GaAl3N4 (Pm), Pm order with 42% unlike pairs by MACE-MPA-0 (machine-learned potential) → energy relative to the Pmc21 order with 42% unlike pairs 0.703 meV/atom